First-principles data

clean RuAl(110), ordered monolayer of the thiol C7H8S (R-SH → RS* + ½ H2, R = benzyl) / BEEF-vdW on rev-vdW-DF2 geometries (remark: not checked against measurements; r2SCAN+rVV10's magnetism here may be an artefact; a small difference, which magnifies errors; at one density or more, a ring has leant over, and binds through its carbons) / reaction energy per added molecule (on going from 3.19 to 3.99 per nm², negative if favourable) -2.4 eV
clean rutile SnO2(110) slab, ordered monolayer of the amine C18H39N (R-NH2 → RNH2*, R = octadecyl) / rev-vdW-DF2 (remark: not checked against measurements; sensitive to the slab's thickness; a small difference, which magnifies errors; at one density or more, not every molecule is bonded to the surface) / reaction energy per added molecule (on going from 3.11 to 4.66 per nm², negative if favourable) -1.7 eV
clean Cu(110), ordered monolayer of the thiol C4H10S (R-SH → RS* + ½ H2, R = butyl) / r²SCAN+rVV10 on rev-vdW-DF2 geometries (remark: not checked against measurements; without the metal adatoms that real thiolates bind; a thicker slab binds a little more weakly; a small difference, which magnifies errors) / reaction energy per added molecule (on going from 3.72 to 4.46 per nm², negative if favourable) -2.5 eV / reaction energy per added molecule (on going from 4.46 to 5.58 per nm², negative if favourable) -1.8 eV
clean Ir(111), ordered monolayer of the phosphonic acid C8H19O3P (R-PO(OH)2 → RPO3* + H2, R = octyl) / r²SCAN+rVV10 on rev-vdW-DF2 geometries (remark: not checked against measurements; a thicker slab probably binds a little more strongly; a small difference, which magnifies errors) / reaction energy per added molecule (on going from 3.93 to 4.49 per nm², negative if favourable) -2.3 eV / reaction energy per added molecule (on going from 4.49 to 5.24 per nm², negative if favourable) -1.5 eV
clean wurtzite ZnO(10-10), ordered monolayer of the carboxylic acid C7HF5O2 (R-COOH → RCOO* + H*, R = pentafluorophenyl, H* on a surface anion) / r²SCAN+rVV10 on rev-vdW-DF2 geometries (remark: not checked against measurements; a small difference, which magnifies errors) / reaction energy per added molecule (on going from 2.39 to 2.98 per nm², negative if favourable) -3.0 eV / reaction energy per added molecule (on going from 2.98 to 3.98 per nm², negative if favourable) -2.0 eV
bare α-Al2O3(0001), ordered monolayer of the thiol C18H38S (R-SH → RS* + H*, R = octadecyl, H* on a surface anion) / r²SCAN+rVV10 on rev-vdW-DF2 geometries (remark: not checked against measurements; a small difference, which magnifies errors) / reaction energy per added molecule (on going from 2.56 to 3.41 per nm², negative if favourable) -3.1 eV / reaction energy per added molecule (on going from 3.41 to 5.11 per nm², negative if favourable) -2.7 eV
unpassivated θ-TaN(0001), Ta-terminated, ordered monolayer of the amine C10H6F17N (R-NH2 → RNH2*, R = 1H,1H,2H,2H-perfluorodecyl) / optB88-vdW on rev-vdW-DF2 geometries (remark: not checked against measurements; the uncoated surface has a lower, rebuilt form; a small difference, which magnifies errors) / reaction energy per added molecule (on going from 2.69 to 3.36 per nm², negative if favourable) -2.7 eV / reaction energy per added molecule (on going from 3.36 to 3.84 per nm², negative if favourable) -2.1 eV
bare CoSi2(111), ending in a Si-Co-Si trilayer, ordered monolayer of the phosphonic acid C6H7O3P (R-PO(OH)2 → RPO3H* + ½ H2, R = phenyl) / r²SCAN+rVV10 on rev-vdW-DF2 geometries (remark: not checked against measurements; a small difference, which magnifies errors; at one density or more, a proton has passed between the heads, so the equation gives their average form; at one density or more, includes a rearrangement of the surface) / reaction energy per added molecule (on going from 3.28 to 4.10 per nm², negative if favourable) -3.9 eV
clean Pt(111), ordered monolayer of the phosphonic acid C7H9O3P (R-PO(OH)2 → RPO3H* + ½ H2, R = benzyl) / optB88-vdW on rev-vdW-DF2 geometries (remark: not checked against measurements; a small difference, which magnifies errors) / reaction energy per added molecule (on going from 4.28 to 5.00 per nm², negative if favourable) -0.2 eV
clean monoclinic ZrO2(-111), ordered monolayer of the phosphonic acid C12H24F3O3P (R-PO(OH)2 → RPO3H* + H*, R = 12,12,12-trifluorododecyl, H* on a surface anion) / r²SCAN+rVV10 on rev-vdW-DF2 geometries (remark: not checked against measurements; a small difference, which magnifies errors; at one density or more, a proton has passed between the heads, so the equation gives their average form; at one density or more, protons moved, so the layer isn't quite the equation's product) / reaction energy per added molecule (on going from 2.25 to 4.51 per nm², negative if favourable) -2.7 eV
bare anatase TiO2(101), ordered monolayer of the thiol C11H25NS (R-SH → RS* + H*, R = 11-aminoundecyl, H* on a surface anion) / rev-vdW-DF2 (remark: not checked against measurements; a small difference, which magnifies errors; at one density or more, protons moved, so the layer isn't quite the equation's product) / reaction energy per added molecule (on going from 2.58 to 3.45 per nm², negative if favourable) -1.5 eV / reaction energy per added molecule (on going from 3.45 to 5.17 per nm², negative if favourable) -1.8 eV
clean Mo(110), ordered monolayer of the carboxylic acid C19H38O2 (R-COOH → RCOO* + ½ H2, R = octadecyl) / BEEF-vdW on rev-vdW-DF2 geometries (remark: not checked against measurements; a small difference, which magnifies errors; at one density or more, a carboxylate has bent over, and binds through its carbon too) / reaction energy per added molecule (on going from 4.09 to 4.77 per nm², negative if favourable) -3.2 eV
bare Ru(0001), ordered monolayer of the phosphonic acid C18H39O3P (R-PO(OH)2 → RPO3H* + ½ H2, R = octadecyl) / r²SCAN+rVV10 on rev-vdW-DF2 geometries (remark: not checked against measurements; a small difference, which magnifies errors) / reaction energy per added molecule (on going from 3.17 to 3.97 per nm², negative if favourable) -4.2 eV / reaction energy per added molecule (on going from 3.97 to 4.54 per nm², negative if favourable) -4.6 eV
clean RuO2(110), ordered monolayer of the sulfonic acid C12H26O3S (R-SO3H → RSO3* + H*, R = dodecyl, H* on a surface anion) / rev-vdW-DF2 (remark: not checked against measurements; r2SCAN+rVV10's magnetism here may be an artefact; a small difference, which magnifies errors; at one density or more, not every molecule is bonded to the surface; at one density or more, protons moved, so the layer isn't quite the equation's product; at one density or more, without spin, though the layer may be magnetic) / reaction energy per added molecule (on going from 3.40 to 5.10 per nm², negative if favourable) -1.8 eV
bare Au(111), ordered monolayer of the alkyne C8H6 (R-C≡CH → RCC* + ½ H2, R = phenyl) / BEEF-vdW on rev-vdW-DF2 geometries (remark: not checked against measurements; without the herringbone reconstruction; a small difference, which magnifies errors) / reaction energy per added molecule (on going from 3.43 to 3.92 per nm², negative if favourable) 0.6 eV / reaction energy per added molecule (on going from 3.92 to 4.58 per nm², negative if favourable) 0.0 eV
clean Pd(111), ordered monolayer of the carboxylic acid C7H6O2 (R-COOH → RCOO* + ½ H2, R = phenyl) / BEEF-vdW on rev-vdW-DF2 geometries (remark: not checked against measurements; r2SCAN+rVV10's magnetism here may be an artefact; a small difference, which magnifies errors) / reaction energy per added molecule (on going from 3.81 to 4.36 per nm², negative if favourable) 0.3 eV